Calculated properties

crystal & case & theory & remark & NQCC C_Q for ¹⁷O [MHz] & η (EFG) \\
\hline
amorphous InGaZnO_x (In/Ga/Zn molar ratio 10/1/1) & O atom (bonded to 3 In at 2.05 to 2.08 Å), defect-free, quenched sample 4 & r2SCAN & such values missed their lab check; a learned potential made the glass & 5.01 & 0.10 \\